r2SCAN+rVV10 run on NaH5TeO6 (space group P1) finished: calculated VBM–CBM gap = 3.8 eV